Q: What does r2SCAN give for ThRu2B2 [Fddd]?
A: The shear elastic modulus is 59 GPa and the E-modulus is 162 GPa.

Q: What does r2SCAN give for SmPtP [P-6m2]?
A: The ΔH$_f$ is -1.52 eV per atom.

Task: estimate the r2SCAN result for Bi16 In1 Mg7 O48 (010) [Fmmm].
Answer: surface energy 1.01 J m-2

Task: estimate the HSE06 result for In2AlP3 [Imm2].
Answer: cell volume per atom 23.8 Å³/atom

Q: What does r2SCAN give for the (10-10) surface of BaMg2O3 [P-3m1] (another cut) (remark: perhaps lowered by a distortion)?
A: The surface energy is 0.59 J m-2.

Task: estimate the RPBE result for Mg3 N1 Zn1 (100) [Pm$\bar{3}$m].
Answer: RPBE ΔE$_{ads}$(*N) -0.41 eV

Task: estimate the HSE06 result for In2 S2 Te1 [Cmc2$_1$].
Answer: calculated min. direct gap 1.74 eV

Q: What does ensemble Monte Carlo (on r²SCAN's valleys corrected by HSE06) give for Be2PN3 [Cmc21] (bands: hse06, direction: fastest, kelvin: 300, field: 100, length: 50)?
A: The Monte Carlo electron mobility along the field is 930 cm2/V·s.

Q: What does r2SCAN give for Mo1 O6 Sn2 [P4$_2$/mnm]?
A: The total magnetic moment per atom is 0.00 μB per atom.

Task: estimate the r2SCAN result for Cl in an interstitial position in Fe2 Pd1 [Fd$\bar{3}$m].
Answer: E$_b$ of one added Cl atom -3.25 eV, change in cell volume induced by one extra chlorine atom 24.2 Å³ and change in total magnetic moment of the cell on adding one Cl atom 0.67 Bohr magnetons

Task: estimate the r2SCAN result for the (31-1) surface of Er2Mo2C3 [C2/m].
Answer: work function Φ 3.58 eV

Task: estimate the PBE0 result for Bi1 O32 Zr15 [P1] (remark: the magnetic order is undecided).
Answer: total magnetic moment per atom 0.02 μB per atom